First-principles data

compound  symmetry  case  theory  remark  result  measured
MnP-type PtSi  -  -2.25% biaxial strain in the (010) plane  MACE-MPA-0 (machine-learned potential)  -  total energy per atom referenced to zero strain 12.13 meV/atom; mean in-plane stress σ∥ (positive = tensile) -5.713 GPa  -
LaMnPS  #129  at 8 GPa  PW91  -  DOS within ~0.2 eV of EF 0.440 states/eV per atom; spin polarization around the Fermi energy -2.36 %; maximum spin magnetic moment on a single atom 1.689 Bohr magnetons  -
SrSe  Fm-3m  on the lattice of SrTe  r²SCAN  -  ν_VRH 0.116; longitudinal acoustic velocity (polycrystalline average) 3.297 km/s; S-wave velocity of the polycrystalline material 2.173 km/s; ΘD (elastic) 211.0 K  -
BaLaAlO4  #107  -  r²SCAN  doubtful  mh* (harmonic average over directions) 1.274 m₀  -
WMoTe4  -  sheet, +0.75% uniaxial strain in its plane, at right angles to a shortest lattice vector  PBEsol  -  calculated E_gap 1.15 eV  -
SnGe4Se5  Cm  -2% biaxial strain in the (001) plane  LDA  -  total energy per atom referenced to zero strain 5.944 meV/atom; mean in-plane stress σ∥ (positive = tensile) -2.132 GPa  -
Co8Zn5B4  #65  -  PBE  -  a-axis lattice constant 8.058 Å; unit-cell edge length b 15.87 Å; unit-cell edge length c 2.696 Å  -
GaSb2  #205  -  optB88-vdW  doubtful  DOS within ~0.4 eV of EF 0.619 states/eV per atom  -
BiScO3  R3c  at 5 GPa  PBE  -  average ε∞ 6.245; n_avg (long-wavelength limit, mean over directions) 2.499; refractive index difference ne − no -0.083  -
TaWAl6  P-6m2  -  PBEsol  -  DOS within ~0.2 eV of EF 0.610 states/eV per atom  -
Zr6AlSiC4  #187  -  PBEsol  -  DOS within ~0.4 eV of EF 0.294 states/eV per atom  -
ordered Mg3P1.5As0.5  #166  -  PBEsol  -  calculated minimum vertical band gap 0.613 eV  -
Sr3Hf3Al16  #12  -  PET-OMAD-S (machine-learned potential)  -  formation enthalpy -0.16 eV atom⁻¹  -
Li3NbS4  #215  -  PBE  -  calculated minimum vertical band gap 2.991 eV  -
NaCuO  #139  -  PBEsol  -  me* 0.59 m₀  -
MoSeTe  -  2D sheet, +1% biaxial strain in its plane  PBE  doubtful  conduction band minimum below the vacuum level 4.36 eV  -
LiH2N  P-421m  -  PBE+D3(BJ)  -  softest optical mode frequency at q = 0 (negative if unstable) 242.9 1/cm; average ε∞ 3.017; n_avg (long-wavelength limit, mean over directions) 1.737; refractive index difference ne − no -0.040  -
KLiMoCl6  F-43m  -  PBEsol  -  DOS within ~0.2 eV of EF 0.495 states/eV per atom; spin polarization around the Fermi energy 100 %  -
PdNiSi2  #31  +1% uniaxial strain along [001]  PBEsol  -  volume per atom 13.3 Å3/atom  -
kyanite (Al2SiO5)  -  +1.5% uniaxial strain along [001]  HSE06@PBE  -  calculated E_gap 7.61 eV  unstrained Al2SiO5 (kyanite, P-1): band gap 9.4 eV (300 K, normal-incidence specular reflectance)
GaSb  -  -4.5% biaxial strain in the (111) plane  CHGNet 0.3.0+D3(BJ) (machine-learned potential)  -  volume per atom 27.5 Å3/atom  -
cubic CaZrO3  -  -  PBE  -  calculated E_gap 3.32 eV  -
ordered AlP0.5As0.5  #160  -2.4% biaxial strain in the (0001) plane  PBEsol  -  volume per atom 20.9 Å3/atom  -
omega-Ta  -  -  EAM (force field)  -  softest optical mode frequency at q = 0 (negative if unstable) -104.8 1/cm  -